[HSE06 on r2SCAN geometries] InGaZnO4 in the amorphous state, Ga atom (bonded to 5 O at 1.83 to 2.08 Å), non-defective cell, melt-quench realization 4 (remark: such values missed their lab check; a learned potential made the glass): quadrupole coupling C_Q of ⁷¹Ga = 15.9 MHz